Calculated properties

Crystal	Symmetry	System	Theory	Calculated VBM–CBM gap [eV]
BaMgAu₂V₂O₈	P3̄	-	HSE06	2.9
BaSrSeSO₈	P3m1	(101̄0)-plane biaxial strain: +1%, cell clamped out of plane	PBEsol	4.0
HfSnPtSe₆	P312	-	r2SCANh	1.4
PtSe	P4₂/mmc	constrained to the PtS lattice	revTPSS	0.5
AgC₂N₃	Pnma	uniaxial strain ∥ [001]: -1%	GW (G₀W₀@PBE)	5.5
RuCuZn₂	P4/mmm	-	vdW-DF3-opt1	0.0
La₂PtCu	Amm2	-	mBEEF	0.0
CaMgPd₂Si₂	P3̄m1	-	r2SCAN	0.0